{"formula": "Ba2YPd3Sb4", "sg": "P-4m2", "xc": "r²SCAN+rVV10", "d_NN(Pd–Sb) [Å]": 2.71, "d_NN(Y–Sb) [Å]": 2.96, "d_NN(Ba–Sb) [Å]": 3.61}
{"formula": "monoclinic CNb3Te3", "sg": "P2_1/m, No. 11", "xc": "r²SCAN", "d_NN(Nb–C) [Å]": 2.16, "d_NN(Nb–Te) [Å]": 2.76}
{"formula": "tetragonal CdS (cadmium(II) sulfide)", "sg": "I4/m, No. 87", "xc": "r²SCAN+rVV10", "d_NN(Cd–S) [Å]": 2.47}
{"formula": "beta-copper tetraborate", "xc": "r²SCAN", "d_NN(B–O) [Å]": 1.42, "d_NN(Cu–O) [Å]": 1.96}
{"formula": "CsSbBrF3", "sg": "P-1", "xc": "r²SCAN", "d_NN(Sb–F) [Å]": 1.95, "d_NN(Cs–F) [Å]": 3.00, "d_NN(Sb–Br) [Å]": 3.07}
{"formula": "monoclinic InSbSn", "sg": "Cm, No. 8", "xc": "r²SCAN+rVV10", "d_NN(Sn–Sb) [Å]": 2.96, "d_NN(In–Sn) [Å]": 3.01, "d_NN(In–Sb) [Å]": 3.03}
{"formula": "trigonal CeCl6KV", "sg": "P-31c, No. 163", "xc": "r²SCAN+U+rVV10", "d_NN(V–Cl) [Å]": 2.51, "d_NN(Ce–Cl) [Å]": 2.76, "d_NN(K–Cl) [Å]": 3.07}
{"formula": "orthorhombic ordered SrHf0.25Ti0.75O3", "sg": "Cmmm, No. 65", "xc": "r²SCAN", "d_NN(Ti–O) [Å]": 1.90, "d_NN(Hf–O) [Å]": 1.99, "d_NN(Sr–O) [Å]": 2.68}